Calculated properties

hexagonal GaN, (Si(Ga)–Va(Ga)) defect complex, charge +1, spin 3/2, about C1 symmetry, nucleus: Ga with 4 N at 1.92 to 1.98 Å, 4.75 Å from the atom with the most spin by PBEsol on HSE06 geometries (remark: a state with opposed spins is lower; the ground state is unsure; the isotropic part lacks core polarization) → ⁶⁹Ga isotropic hyperfine coupling -29.8 MHz, anisotropic part (A∥ − a_iso)/2 of the ⁶⁹Ga hyperfine interaction 0.41 MHz
beta-Ga2O3 (space group C2/m), vacancy of Ga, charge 0, spin 1/2, on the Ga site with 4 O at a mean 1.84 Å, about C1 symmetry, nucleus: Ga with 4 O at 1.83 to 1.85 Å, 3.98 Å from the atom with the most spin by HSE06 hybrid DFT (remark: this charge is never the stable one; the isotropic part lacks core polarization) → ⁶⁹Ga isotropic hyperfine coupling 3.41 MHz, anisotropic part (A∥ − a_iso)/2 of the ⁶⁹Ga hyperfine interaction 0.94 MHz